Relaxed structures from a DFT study of F on O's site next to Mg on Al's site in Al2O3 (C2/m)

They can include metastable forms and reference structures, such as a clean host or a free molecule. Learned potentials proposed many of the starting structures, and made any amorphous part.

A periodic cell (Al75FMgO113, charge +1, net moment 1 μB), relaxed in HSE06:
190
Lattice="1.3653 11.6324 -5.4461 -10.4372 5.8162 -5.4461 3.1706 7.2702 10.8922" pbc="T T T"
Al -8.414 17.448 -9.277
O -8.026 11.624 -7.575
O -8.008 14.54 -7.578
O -8.006 17.451 -7.575
Al -5.201 13.088 -7.055
Al -5.198 15.997 -7.052
O -4.274 11.628 -6.76
O -4.267 14.539 -6.768
Al -8.338 10.175 -6.436
Al -8.32 13.085 -6.445
Al -2.429 14.535 -6.444
Al -8.317 15.992 -6.443
O -6.502 10.175 -5.807
O -0.589 11.593 -5.839
O -6.496 13.086 -5.814
O -6.495 15.995 -5.809
O -6.486 18.905 -5.801
O -8.475 8.713 -5.084
O -2.581 10.172 -5.087
O -8.479 11.64 -5.085
O -2.578 13.081 -5.055
O -8.49 14.539 -5.08
O -2.631 15.992 -5.093
Al -0.735 12.984 -4.558
Al -6.649 8.724 -4.451
Al -0.743 10.143 -4.465
Al -6.657 11.631 -4.455
Al -6.666 14.539 -4.453
Al -6.652 5.817 -4.442
Al -6.656 17.45 -4.446
Al -6.647 20.357 -4.443
O -4.812 8.727 -4.126
O 1.097 10.176 -4.132
O -4.819 11.628 -4.123
O 1.072 13.11 -4.102
O -4.831 14.532 -4.12
O -4.822 17.46 -4.115
Al -3.908 15.994 -3.856
Al -3.879 7.27 -3.834
Al -3.875 10.179 -3.845
Al -3.897 13.081 -3.84
O -6.965 4.363 -3.313
O -6.965 7.275 -3.313
O -1.062 8.712 -3.328
O -6.975 10.18 -3.315
O -1.042 11.607 -3.34
O -6.976 13.084 -3.318
O -6.971 15.994 -3.318
O -6.971 18.906 -3.313
O -6.965 21.811 -3.316
O -1.034 14.416 -3.231
O -3.427 15.989 -2.153
O -3.454 4.366 -2.119
O -3.5 7.287 -2.124
O -3.474 10.198 -2.139
O -3.439 13.112 -2.142
O -3.45 18.891 -2.13
Al -0.662 5.829 -1.615
Al -6.564 7.278 -1.609
Al -0.638 8.731 -1.637
Al -6.559 10.192 -1.613
Al -0.662 11.622 -1.629
Al -6.566 13.094 -1.615
Al -6.573 15.994 -1.614
Al -6.563 18.897 -1.61
Al -6.558 21.798 -1.612
Al -0.626 17.467 -1.466
Al -0.629 14.516 -1.45
O 0.238 4.357 -1.29
O -5.633 5.824 -1.318
O 0.279 7.278 -1.319
O -5.632 8.736 -1.315
O 0.283 10.182 -1.331
O -5.617 11.648 -1.331
O 0.292 13.066 -1.305
O -5.621 14.546 -1.335
O 0.275 15.994 -1.347
O -5.621 17.441 -1.332
O -5.618 20.346 -1.327
Al -3.797 5.822 -0.987
Al -3.802 8.75 -1.017
Al -3.781 11.645 -0.997
Al 2.139 13.075 -0.98
Al -3.795 14.55 -0.991
Al -3.793 17.448 -0.994
Al -3.779 20.355 -0.994
O -1.966 2.777 -0.412
O -1.96 5.942 -0.38
O -1.948 8.77 -0.402
O -7.847 10.186 -0.361
O -1.951 11.649 -0.373
O -7.851 13.092 -0.363
O -1.969 14.547 -0.328
O -1.965 17.44 -0.342
O -3.927 7.276 0.398
O -3.939 10.188 0.359
O 1.958 11.636 0.368
O -3.944 13.091 0.36
O 1.952 14.549 0.368
O -3.95 15.995 0.36
O -3.944 18.898 0.365
O -3.938 21.806 0.362
Mg -2.054 4.349 0.858
Al -2.075 7.391 0.861
Al -2.11 10.214 0.987
Al -8.009 11.63 0.997
Al -2.124 13.091 1.018
Al -2.135 15.996 1.036
Al -2.126 18.911 1.013
O -0.291 7.258 1.341
O -6.174 8.731 1.326
O -0.274 10.185 1.313
O -6.17 11.632 1.319
O -0.276 13.097 1.319
O -6.173 14.537 1.316
O -0.277 15.99 1.307
O -6.177 17.448 1.316
O -0.279 18.888 1.308
O -6.172 20.357 1.317
O -0.204 4.36 1.407
Al 0.708 2.91 1.632
Al 0.698 5.821 1.629
Al -5.247 7.278 1.616
Al 0.657 8.727 1.612
Al -5.232 10.181 1.61
Al 0.662 11.638 1.61
Al -5.238 13.086 1.611
Al 0.671 14.542 1.627
Al -5.248 15.994 1.61
Al 0.665 17.442 1.617
Al -5.243 18.901 1.609
Al -5.23 21.809 1.606
O -2.406 8.73 2.101
O -2.429 11.64 2.134
O -2.442 14.542 2.148
O -2.439 17.451 2.142
O -2.427 20.359 2.13
F -2.455 5.897 2.261
O 1.082 2.894 3.342
O 1.076 5.833 3.339
O 1.06 8.729 3.316
O -4.822 10.171 3.314
O 1.058 11.635 3.316
O -4.834 13.081 3.316
O 1.061 14.538 3.326
O -4.856 15.995 3.318
O 1.054 17.432 3.316
O 1.024 20.335 3.313
Al -2.035 8.74 3.819
Al -2.03 11.638 3.844
Al -2.038 17.445 3.848
Al -2.028 14.538 3.852
O -1.085 7.289 4.116
O -1.095 10.182 4.119
O -6.983 11.616 4.119
O -1.091 13.086 4.128
O -6.984 14.519 4.13
O -1.095 15.994 4.125
Al 0.731 18.88 4.432
Al 0.784 4.364 4.454
Al 0.767 7.285 4.46
Al 0.746 10.183 4.451
Al -5.146 11.626 4.451
Al 0.748 13.082 4.457
Al -5.147 14.534 4.452
Al 0.744 15.984 4.458
O -3.316 8.717 5.076
O 2.577 10.176 5.077
O -3.323 11.634 5.085
O 2.581 13.081 5.08
O -3.322 14.537 5.086
O 2.582 15.984 5.076
O 0.584 5.813 5.81
O 0.588 8.72 5.811
O 0.591 11.629 5.814
O -5.316 13.09 5.818
O 0.589 14.536 5.815
Al 2.424 8.723 6.437
Al -3.476 10.184 6.444
Al 2.421 11.628 6.441
Al 2.425 14.527 6.434
O -1.637 10.18 6.769
O -1.638 13.083 6.775
Al -0.714 8.717 7.05
Al -0.698 11.632 7.065
O 2.108 7.266 7.569
O 2.116 10.17 7.569
O 2.112 13.083 7.574
Al 2.526 7.251 9.265
Al 2.512 10.152 9.272

A periodic cell (Al75FMgO113), relaxed in HSE06:
190
Lattice="1.3653 11.6324 -5.4461 -10.4372 5.8162 -5.4461 3.1706 7.2702 10.8922" pbc="T T T"
Al -8.407 17.447 -9.281
O -8.019 11.626 -7.575
O -8.008 14.537 -7.576
O -8 17.444 -7.574
Al -5.193 13.085 -7.057
Al -5.194 15.996 -7.055
O -4.273 11.622 -6.772
O -4.263 14.539 -6.78
Al -8.336 10.174 -6.435
Al -8.317 13.084 -6.442
Al -2.418 14.533 -6.444
Al -8.316 15.993 -6.442
O -6.498 10.176 -5.81
O -0.593 11.602 -5.814
O -6.488 13.09 -5.815
O -6.49 15.992 -5.81
O -6.494 18.904 -5.802
O -8.474 8.714 -5.086
O -2.586 10.164 -5.082
O -8.467 11.649 -5.088
O -2.598 13.057 -5.092
O -8.484 14.539 -5.078
O -2.648 16.016 -5.122
Al -6.654 8.725 -4.455
Al -0.745 10.171 -4.463
Al -6.645 11.635 -4.456
Al -0.755 13.073 -4.451
Al -6.652 14.539 -4.452
Al -6.652 5.816 -4.449
Al -6.654 17.45 -4.448
Al -6.657 20.359 -4.447
O -4.816 8.725 -4.125
O 1.099 10.172 -4.127
O -4.814 11.633 -4.123
O 1.102 13.086 -4.12
O -4.818 14.531 -4.119
O -4.821 17.457 -4.117
Al -3.889 15.991 -3.856
Al -3.882 7.27 -3.831
Al -3.878 10.179 -3.842
Al -3.868 13.085 -3.835
O -6.963 4.361 -3.317
O -6.968 7.273 -3.32
O -1.059 8.718 -3.327
O -6.973 10.182 -3.319
O -1.058 11.601 -3.321
O -6.97 13.086 -3.315
O -1.121 14.421 -3.27
O -6.967 15.994 -3.317
O -6.972 18.907 -3.313
O -6.967 21.813 -3.313
O -3.455 4.367 -2.132
O -3.502 7.281 -2.121
O -3.49 10.187 -2.133
O -3.495 13.084 -2.123
O -3.464 16.009 -2.143
O -3.463 18.897 -2.131
Al -0.671 5.825 -1.6
Al -6.577 7.275 -1.613
Al -0.639 8.733 -1.635
Al -6.575 10.185 -1.612
Al -0.657 11.632 -1.618
Al -6.56 13.092 -1.611
Al -0.669 14.509 -1.613
Al -6.569 15.997 -1.612
Al -6.57 18.905 -1.609
Al -6.562 21.809 -1.609
Al -0.619 17.456 -1.463
O 0.249 4.358 -1.305
O -5.638 5.828 -1.328
O 0.278 7.277 -1.317
O -5.644 8.73 -1.315
O 0.284 10.182 -1.323
O -5.637 11.634 -1.316
O 0.286 13.073 -1.295
O -5.627 14.549 -1.323
O 0.27 15.984 -1.347
O -5.633 17.451 -1.324
O -5.624 20.354 -1.325
Al -3.796 5.808 -0.979
Al -3.81 8.741 -1.012
Al -3.796 11.64 -0.996
Al 2.118 13.079 -0.988
Al -3.785 14.545 -1.004
Al -3.802 17.448 -0.997
Al -3.784 20.356 -0.995
O -1.973 2.788 -0.43
O -1.962 5.93 -0.363
O -1.949 8.766 -0.4
O -7.859 10.184 -0.358
O -1.956 11.639 -0.371
O -7.851 13.095 -0.359
O -1.958 14.545 -0.358
O -1.968 17.448 -0.348
O -3.933 7.283 0.399
O -3.945 10.182 0.364
O 1.96 11.631 0.371
O -3.945 13.088 0.368
O 1.953 14.549 0.372
O -3.949 15.997 0.361
O -3.948 18.901 0.365
O -3.94 21.804 0.363
Mg -2.079 4.288 0.94
Al -2.074 7.377 0.864
Al -2.112 10.212 0.985
Al -8.015 11.634 1.001
Al -2.117 13.094 0.993
Al -2.127 15.987 1.01
Al -2.127 18.906 1.009
O -0.285 7.261 1.343
O -6.182 8.732 1.326
O -0.272 10.183 1.316
O -6.175 11.634 1.325
O -0.277 13.09 1.328
O -6.173 14.539 1.32
O -0.278 16 1.311
O -6.176 17.448 1.318
O -0.281 18.889 1.303
O -6.172 20.356 1.319
O -0.184 4.376 1.384
Al 0.684 2.905 1.626
Al 0.707 5.822 1.626
Al -5.255 7.278 1.613
Al 0.661 8.728 1.612
Al -5.24 10.182 1.61
Al 0.663 11.637 1.61
Al -5.237 13.087 1.613
Al 0.658 14.544 1.613
Al -5.243 15.994 1.61
Al 0.665 17.447 1.625
Al -5.244 18.901 1.611
Al -5.233 21.808 1.609
O -2.405 8.728 2.102
O -2.428 11.64 2.129
O -2.433 14.541 2.135
O -2.438 17.445 2.133
O -2.426 20.357 2.127
F -2.463 5.917 2.269
O 1.083 2.895 3.337
O 1.08 5.835 3.341
O 1.063 8.73 3.317
O -4.83 10.174 3.314
O 1.06 11.635 3.317
O -4.829 13.082 3.316
O 1.054 14.542 3.319
O -4.845 15.997 3.316
O 1.056 17.441 3.323
O 1.029 20.336 3.3
Al -2.033 8.735 3.817
Al -2.029 11.636 3.836
Al -2.029 14.537 3.841
Al -2.037 17.443 3.839
O -1.083 7.286 4.118
O -1.093 10.181 4.115
O -6.988 11.627 4.121
O -1.093 13.086 4.126
O -6.979 14.526 4.115
O -1.097 15.992 4.123
Al 0.763 4.357 4.449
Al 0.768 7.283 4.462
Al 0.749 10.184 4.452
Al -5.149 11.632 4.451
Al 0.745 13.088 4.454
Al -5.15 14.537 4.452
Al 0.743 15.992 4.459
Al 0.741 18.901 4.453
O -3.318 8.717 5.071
O 2.577 10.18 5.077
O -3.32 11.628 5.08
O 2.577 13.087 5.082
O -3.32 14.536 5.08
O 2.58 15.984 5.077
O 0.582 5.819 5.814
O 0.589 8.723 5.809
O 0.59 11.631 5.812
O -5.307 13.079 5.812
O 0.586 14.536 5.817
Al 2.424 8.724 6.444
Al -3.477 10.182 6.44
Al 2.42 11.631 6.445
Al 2.422 14.536 6.438
O -1.638 10.18 6.758
O -1.64 13.084 6.768
Al -0.716 8.718 7.046
Al -0.701 11.632 7.06
O 2.106 7.269 7.578
O 2.116 10.175 7.568
O 2.113 13.087 7.58
Al 2.508 7.265 9.286
Al 2.507 10.156 9.277

A periodic cell (Al75FMgO113, charge -2), relaxed in HSE06:
190
Lattice="1.3653 11.6324 -5.4461 -10.4372 5.8162 -5.4461 3.1706 7.2702 10.8922" pbc="T T T"
Al -8.423 14.544 -9.287
Al -8.414 17.458 -9.285
O -8.006 11.63 -7.563
O -8.02 14.544 -7.57
O -8.013 17.454 -7.572
Al -5.263 13.101 -7.053
Al -5.203 16.002 -7.062
O -4.284 14.545 -6.772
O -4.382 11.704 -6.612
Al -8.27 10.161 -6.445
Al -2.537 11.64 -6.375
Al -8.334 13.083 -6.434
Al -2.433 14.528 -6.439
Al -8.326 15.998 -6.439
O -6.464 10.177 -5.809
O -6.536 13.123 -5.798
O -6.497 16 -5.814
O -6.48 18.893 -5.83
O -0.624 11.708 -5.739
O -8.483 8.719 -5.088
O -8.483 11.631 -5.074
O -2.605 13.131 -5.06
O -8.498 14.557 -5.069
O -2.58 15.995 -5.084
O -2.579 10.27 -4.999
Al -6.654 5.831 -4.464
Al -6.633 8.729 -4.502
Al -6.639 11.607 -4.482
Al -6.643 17.435 -4.454
Al -6.605 20.319 -4.483
Al -0.761 10.171 -4.422
Al -0.749 13.076 -4.448
Al -6.669 14.531 -4.449
O -4.777 8.718 -4.157
O 1.086 10.191 -4.081
O -4.83 11.633 -4.055
O 1.097 13.102 -4.109
O -4.826 14.538 -4.122
O -4.798 17.431 -4.135
Al -3.869 7.249 -3.834
Al -3.876 10.185 -3.806
Al -3.893 13.085 -3.826
Al -3.873 15.978 -3.843
O -6.794 21.722 -3.399
O -6.972 4.371 -3.318
O -6.949 7.284 -3.322
O -1.094 8.721 -3.256
O -6.963 10.165 -3.328
O -1.055 11.647 -3.275
O -6.978 13.077 -3.324
O -1.055 14.548 -3.321
O -6.964 15.989 -3.317
O -6.925 18.877 -3.333
O -3.484 4.352 -2.13
O -3.487 7.264 -2.12
O -3.48 10.173 -2.103
O -3.475 13.087 -2.126
O -3.478 15.992 -2.138
O -3.481 18.905 -2.129
Al -0.632 5.787 -1.597
Al -6.549 7.275 -1.625
Al -0.658 8.72 -1.579
Al -6.557 10.181 -1.632
Al -0.656 11.637 -1.585
Al -6.561 13.084 -1.627
Al -0.656 14.546 -1.616
Al -6.553 16.004 -1.614
Al -0.653 17.457 -1.623
Al -6.564 18.93 -1.613
Al -6.636 21.886 -1.62
O 0.297 4.331 -1.31
O -5.626 5.817 -1.32
O 0.273 7.261 -1.295
O -5.619 8.729 -1.335
O 0.273 10.179 -1.292
O -5.624 11.634 -1.328
O 0.279 13.095 -1.314
O -5.623 14.542 -1.342
O 0.281 16.001 -1.335
O -5.623 17.46 -1.33
O -5.648 20.392 -1.326
Al -3.781 5.807 -0.997
Al -3.786 8.72 -0.983
Al -3.79 11.634 -0.983
Al 2.118 13.092 -1
Al -3.783 14.538 -0.998
Al -3.783 17.452 -0.999
Al -3.819 20.373 -1.001
O -1.957 2.919 -0.377
O -1.946 5.806 -0.371
O -7.858 10.183 -0.414
O -1.961 11.627 -0.356
O -7.863 13.087 -0.411
O -1.961 14.537 -0.389
O -1.954 17.451 -0.397
O -1.957 8.717 -0.346
O 1.973 14.525 0.347
O -3.929 7.252 0.366
O -3.943 10.173 0.379
O 1.958 11.633 0.373
O -3.944 13.085 0.36
O -3.931 16.008 0.354
O -3.945 18.9 0.364
O -3.944 21.808 0.375
Al -2.105 4.354 0.98
Al -2.107 7.268 0.996
Al -2.125 10.183 1.012
Al -7.999 11.626 1
Al -2.118 13.09 1.004
Al -2.113 15.988 0.991
Al -2.121 18.918 0.984
O -0.285 18.949 1.231
O -0.268 4.368 1.324
O -0.271 7.268 1.327
O -6.125 8.685 1.269
O -0.283 10.179 1.329
O -6.148 11.634 1.288
O -0.278 13.068 1.296
O -6.129 14.562 1.275
O -0.274 15.942 1.255
O -6.151 17.445 1.32
O -6.158 20.339 1.374
Al 0.673 2.915 1.604
Al 0.671 5.817 1.619
Al -5.219 7.245 1.61
Al 0.651 8.729 1.62
Al -5.258 10.166 1.614
Al 0.66 11.629 1.618
Al -5.241 13.092 1.613
Al 0.677 14.51 1.595
Al -5.211 16 1.61
Al 0.55 17.45 1.601
Al -5.223 18.897 1.624
O -2.424 5.813 2.119
O -2.424 8.72 2.136
O -2.426 11.638 2.135
O -2.434 14.535 2.108
O -2.357 17.464 2.106
O -2.44 20.368 2.124
O 1.063 2.911 3.31
O 1.039 5.822 3.332
O 1.045 8.735 3.321
O -4.824 10.17 3.308
O 1.046 11.621 3.324
O -4.818 13.083 3.309
O 1.129 14.451 3.26
O -4.848 15.974 3.316
O 0.325 17.478 3.329
O 1.03 20.325 3.324
F 2.603 17.408 3.423
Al -2.035 8.747 3.845
Al -2.025 11.697 3.842
Al -2.001 14.718 3.842
Al -1.754 17.321 3.798
O -1.091 7.286 4.106
O -1.111 10.211 4.129
O -1.104 13.159 4.12
O -7.022 14.474 4.12
O -6.922 11.634 4.155
Al -5.147 11.634 4.444
Al -5.174 14.516 4.447
Al 0.756 4.358 4.46
Al 0.748 7.281 4.465
Al 0.735 10.187 4.462
Al 0.747 13.103 4.452
Mg 0.772 15.964 4.5
O -3.339 8.735 5.073
O 2.59 10.176 5.071
O -3.323 11.636 5.084
O 2.596 13.048 5.089
O -3.336 14.525 5.092
O 2.677 15.928 5.25
O 0.593 8.738 5.808
O 0.591 11.609 5.818
O -5.307 13.091 5.825
O 0.577 5.813 5.87
O 0.603 14.426 5.873
Al 2.464 8.753 6.41
Al -3.488 10.187 6.438
Al 2.437 11.642 6.439
Al 2.43 14.544 6.469
O -1.644 10.18 6.773
O -1.652 13.073 6.783
Al -0.702 8.729 7.054
Al -0.704 11.63 7.053
O 2.235 7.345 7.492
O 2.134 10.187 7.569
O 2.141 13.068 7.597
Al 2.412 7.173 9.254
Al 2.531 10.138 9.281

A periodic cell (Al75FMgO113, charge +1, net moment 1 μB), relaxed in DD-r2SCAN (33.2% exact exchange):
190
Lattice="1.3586 11.5454 -5.41 -10.3475 5.7727 -5.41 3.1359 7.2159 10.82" pbc="T T T"
Al -8.335 17.319 -9.216
O -7.949 11.537 -7.526
O -7.932 14.431 -7.528
O -7.928 17.319 -7.526
Al -5.156 12.99 -7.008
Al -5.153 15.878 -7.006
O -4.232 11.541 -6.717
O -4.225 14.43 -6.724
Al -8.263 10.099 -6.393
Al -8.246 12.987 -6.403
Al -2.402 14.426 -6.398
Al -8.243 15.873 -6.401
O -6.443 10.099 -5.767
O -0.577 11.504 -5.801
O -6.437 12.988 -5.773
O -6.435 15.875 -5.768
O -6.427 18.764 -5.761
O -8.403 8.648 -5.053
O -2.556 10.096 -5.055
O -8.408 11.552 -5.054
O -2.605 15.874 -5.058
O -2.551 12.985 -5.019
O -8.417 14.43 -5.049
Al -0.719 12.881 -4.535
Al -6.595 5.773 -4.414
Al -6.593 8.659 -4.423
Al -0.735 10.067 -4.435
Al -6.6 11.544 -4.427
Al -6.609 14.43 -4.424
Al -6.6 17.319 -4.417
Al -6.59 20.205 -4.415
O -4.77 8.661 -4.097
O 1.09 10.1 -4.103
O -4.778 11.54 -4.095
O 1.065 13.01 -4.068
O -4.789 14.423 -4.091
O -4.781 17.331 -4.085
Al -3.841 7.216 -3.808
Al -3.837 10.102 -3.819
Al -3.86 12.982 -3.814
Al -3.872 15.875 -3.83
O -6.909 4.33 -3.29
O -6.91 7.221 -3.291
O -1.056 8.647 -3.305
O -6.92 10.104 -3.293
O -1.036 11.522 -3.319
O -6.92 12.987 -3.296
O -6.916 15.875 -3.296
O -6.917 18.765 -3.291
O -6.911 21.647 -3.294
O -1.029 14.324 -3.201
O -3.419 4.333 -2.104
O -3.466 7.233 -2.11
O -3.439 10.122 -2.125
O -3.403 13.015 -2.129
O -3.388 15.87 -2.141
O -3.412 18.748 -2.118
Al -0.657 5.786 -1.605
Al -6.512 7.224 -1.598
Al -0.636 8.665 -1.625
Al -6.506 10.116 -1.603
Al -0.658 11.535 -1.619
Al -6.514 12.996 -1.605
Al -6.521 15.875 -1.604
Al -6.511 18.755 -1.599
Al -6.506 21.634 -1.602
Al -0.624 17.338 -1.466
Al -0.616 14.41 -1.419
O 0.239 4.324 -1.284
O -5.585 5.78 -1.31
O 0.279 7.224 -1.312
O -5.584 8.67 -1.308
O 0.282 10.106 -1.325
O -5.57 11.56 -1.325
O 0.293 12.967 -1.302
O -5.574 14.438 -1.328
O 0.276 15.878 -1.34
O -5.572 17.31 -1.327
O -5.569 20.193 -1.321
Al -3.765 5.779 -0.98
Al -3.768 8.685 -1.009
Al -3.748 11.56 -0.992
Al 2.125 12.976 -0.975
Al -3.763 14.44 -0.986
Al -3.759 17.317 -0.988
Al -3.746 20.202 -0.988
O -1.947 2.758 -0.403
O -1.942 5.899 -0.378
O -1.931 8.704 -0.395
O -7.782 10.11 -0.357
O -1.933 11.562 -0.368
O -7.786 12.995 -0.359
O -1.952 14.439 -0.321
O -1.946 17.31 -0.34
O -3.897 7.222 0.394
O -3.908 10.112 0.355
O 1.941 11.549 0.362
O -3.913 12.993 0.356
O 1.933 14.44 0.363
O -3.919 15.876 0.355
O -3.913 18.756 0.36
O -3.907 21.642 0.357
Mg -2.038 4.327 0.847
Al -2.06 7.333 0.859
Al -2.095 10.137 0.98
Al -7.946 11.543 0.989
Al -2.11 12.992 1.013
Al -2.12 15.877 1.03
Al -2.109 18.77 1.004
O -0.29 7.203 1.334
O -6.126 8.666 1.319
O -0.273 10.108 1.306
O -6.122 11.545 1.312
O -0.275 13 1.312
O -6.125 14.428 1.308
O -0.276 15.868 1.299
O -6.129 17.317 1.309
O -0.278 18.747 1.301
O -6.123 20.205 1.31
O -0.207 4.326 1.404
Al 0.702 2.885 1.62
Al 0.693 5.776 1.617
Al -5.204 7.224 1.605
Al 0.654 8.662 1.601
Al -5.188 10.106 1.599
Al 0.658 11.551 1.599
Al -5.194 12.988 1.6
Al 0.669 14.433 1.619
Al -5.204 15.874 1.599
Al 0.661 17.311 1.605
Al -5.198 18.76 1.597
Al -5.186 21.646 1.595
O -2.393 8.664 2.089
O -2.415 11.553 2.121
O -2.428 14.433 2.135
O -2.424 17.321 2.127
O -2.413 20.206 2.116
F -2.436 5.856 2.236
O 1.076 2.873 3.32
O 1.071 5.79 3.315
O 1.053 8.664 3.293
O -4.78 10.095 3.291
O 1.051 11.548 3.293
O -4.793 12.983 3.294
O 1.055 14.429 3.305
O -4.814 15.876 3.295
O 1.047 17.302 3.293
O 1.019 20.183 3.293
Al -2.024 8.675 3.794
Al -2.018 11.551 3.819
Al -2.017 14.43 3.827
Al -2.028 17.315 3.822
O -1.079 7.234 4.085
O -1.088 10.107 4.09
O -6.928 11.529 4.089
O -1.084 12.989 4.099
O -6.93 14.411 4.099
O -1.089 15.875 4.096
Al 0.777 4.333 4.423
Al 0.758 7.231 4.43
Al 0.737 10.107 4.422
Al -5.106 11.54 4.422
Al 0.739 12.984 4.429
Al -5.108 14.425 4.423
Al 0.736 15.865 4.429
Al 0.722 18.738 4.402
O -3.291 8.652 5.045
O 2.553 10.1 5.045
O 2.558 12.983 5.048
O 2.559 15.864 5.045
O -3.298 11.547 5.054
O -3.298 14.428 5.055
O 0.574 5.769 5.768
O 0.577 8.655 5.77
O 0.581 11.542 5.773
O -5.278 12.991 5.776
O 0.578 14.428 5.775
Al 2.397 8.658 6.393
Al -3.454 10.108 6.401
Al 2.395 11.541 6.397
Al 2.399 14.419 6.39
O -1.629 10.104 6.727
O -1.631 12.985 6.732
Al -0.71 8.652 7.004
Al -0.694 11.545 7.019
O 2.08 7.211 7.518
O 2.087 10.094 7.52
O 2.085 12.986 7.523
Al 2.496 7.196 9.201
Al 2.482 10.076 9.211

A periodic cell (Al75FMgO113), relaxed in DD-r2SCAN (33.2% exact exchange):
190
Lattice="1.3586 11.5454 -5.41 -10.3475 5.7727 -5.41 3.1359 7.2159 10.82" pbc="T T T"
Al -8.328 17.316 -9.219
O -7.941 11.54 -7.526
O -7.931 14.429 -7.526
O -7.924 17.314 -7.524
Al -5.146 12.988 -7.01
Al -5.147 15.877 -7.007
O -4.23 11.535 -6.729
O -4.221 14.431 -6.736
Al -8.26 10.099 -6.392
Al -8.242 12.986 -6.399
Al -2.391 14.424 -6.4
Al -8.241 15.874 -6.398
O -6.437 10.1 -5.77
O -0.581 11.516 -5.774
O -6.428 12.992 -5.774
O -6.43 15.872 -5.769
O -6.434 18.762 -5.761
O -8.401 8.649 -5.054
O -2.56 10.088 -5.05
O -8.394 11.562 -5.056
O -2.573 12.959 -5.061
O -2.621 15.896 -5.088
O -8.41 14.43 -5.046
Al -6.593 5.772 -4.419
Al -6.596 8.66 -4.425
Al -0.736 10.095 -4.433
Al -6.587 11.548 -4.427
Al -0.746 12.976 -4.422
Al -6.593 14.43 -4.422
Al -6.596 17.319 -4.419
Al -6.599 20.207 -4.418
O -4.772 8.66 -4.096
O 1.093 10.096 -4.098
O -4.77 11.546 -4.094
O 1.096 12.987 -4.09
O -4.775 14.422 -4.089
O -4.779 17.325 -4.087
Al -3.843 7.216 -3.805
Al -3.839 10.103 -3.816
Al -3.829 12.987 -3.809
Al -3.85 15.871 -3.829
O -6.906 4.328 -3.294
O -6.911 7.219 -3.297
O -1.052 8.653 -3.304
O -6.916 10.106 -3.296
O -1.051 11.515 -3.298
O -6.913 12.988 -3.293
O -6.911 15.875 -3.294
O -6.915 18.765 -3.29
O -6.911 21.65 -3.291
O -1.113 14.315 -3.248
O -3.42 4.335 -2.118
O -3.465 7.227 -2.107
O -3.454 10.11 -2.119
O -3.459 12.986 -2.109
O -3.426 15.89 -2.129
O -3.426 18.756 -2.118
Al -0.665 5.78 -1.589
Al -6.523 7.22 -1.602
Al -0.636 8.667 -1.623
Al -6.521 10.109 -1.601
Al -0.653 11.545 -1.608
Al -6.507 12.994 -1.6
Al -0.664 14.401 -1.602
Al -6.516 15.877 -1.601
Al -6.517 18.764 -1.598
Al -6.509 21.645 -1.598
Al -0.616 17.325 -1.461
O 0.252 4.326 -1.299
O -5.588 5.784 -1.32
O 0.278 7.222 -1.31
O -5.594 8.665 -1.308
O 0.284 10.106 -1.316
O -5.588 11.547 -1.309
O 0.286 12.975 -1.289
O -5.577 14.44 -1.316
O 0.27 15.865 -1.341
O -5.583 17.321 -1.317
O -5.575 20.201 -1.318
Al -3.761 5.764 -0.972
Al -3.774 8.675 -1.004
Al -3.762 11.552 -0.989
Al 2.104 12.981 -0.981
Al -3.75 14.436 -0.997
Al -3.767 17.318 -0.989
Al -3.75 20.204 -0.988
O -1.953 2.769 -0.423
O -1.944 5.883 -0.358
O -1.931 8.698 -0.392
O -7.792 10.108 -0.354
O -1.938 11.552 -0.366
O -7.785 12.997 -0.355
O -1.939 14.436 -0.353
O -1.949 17.318 -0.345
O -3.901 7.228 0.395
O -3.914 10.106 0.36
O 1.943 11.544 0.366
O -3.913 12.99 0.364
O 1.936 14.44 0.367
O -3.917 15.877 0.357
O -3.916 18.76 0.361
O -3.908 21.641 0.359
Mg -2.064 4.258 0.935
Al -2.059 7.318 0.864
Al -2.096 10.134 0.979
Al -7.951 11.547 0.993
Al -2.1 12.996 0.986
Al -2.109 15.868 1.002
Al -2.11 18.765 1.002
O -0.283 7.207 1.337
O -6.132 8.666 1.319
O -0.271 10.106 1.31
O -6.126 11.547 1.319
O -0.276 12.991 1.321
O -6.123 14.43 1.313
O -0.276 15.88 1.304
O -6.127 17.317 1.311
O -0.279 18.749 1.296
O -6.123 20.204 1.312
O -0.184 4.343 1.377
Al 0.68 2.883 1.615
Al 0.703 5.779 1.615
Al -5.21 7.223 1.602
Al 0.659 8.662 1.602
Al -5.195 10.106 1.599
Al 0.66 11.55 1.6
Al -5.192 12.989 1.603
Al 0.655 14.435 1.602
Al -5.197 15.874 1.6
Al 0.663 17.317 1.614
Al -5.199 18.759 1.601
Al -5.188 21.645 1.598
O -2.391 8.661 2.09
O -2.413 11.552 2.115
O -2.417 14.432 2.121
O -2.422 17.315 2.118
O -2.411 20.205 2.114
F -2.443 5.875 2.245
O 1.076 2.873 3.314
O 1.074 5.791 3.318
O 1.057 8.664 3.295
O -4.788 10.098 3.292
O 1.054 11.548 3.295
O -4.786 12.984 3.294
O 1.048 14.433 3.297
O -4.802 15.877 3.293
O 1.051 17.311 3.301
O 1.024 20.185 3.278
Al -2.021 8.67 3.793
Al -2.018 11.549 3.811
Al -2.017 14.429 3.815
Al -2.025 17.313 3.813
O -1.076 7.23 4.087
O -1.086 10.105 4.087
O -6.932 11.54 4.092
O -1.085 12.988 4.097
O -6.923 14.417 4.086
O -1.089 15.872 4.094
Al 0.755 4.325 4.419
Al 0.76 7.228 4.432
Al 0.741 10.107 4.424
Al -5.109 11.545 4.422
Al 0.738 12.99 4.425
Al -5.109 14.428 4.423
Al 0.736 15.873 4.43
Al 0.734 18.759 4.424
O -3.293 8.652 5.041
O 2.554 10.103 5.046
O -3.295 11.541 5.048
O -3.295 14.427 5.049
O 2.557 15.864 5.046
O 2.554 12.989 5.051
O 0.572 5.775 5.773
O 0.579 8.658 5.769
O 0.581 11.544 5.772
O -5.268 12.981 5.772
O 0.576 14.427 5.776
Al 2.399 8.659 6.401
Al -3.454 10.106 6.398
Al 2.395 11.544 6.402
Al 2.397 14.427 6.396
O -1.63 10.104 6.716
O -1.632 12.986 6.725
Al -0.711 8.653 7
Al -0.697 11.545 7.014
O 2.08 7.214 7.528
O 2.089 10.098 7.519
O 2.087 12.989 7.53
Al 2.478 7.21 9.225
Al 2.478 10.081 9.216
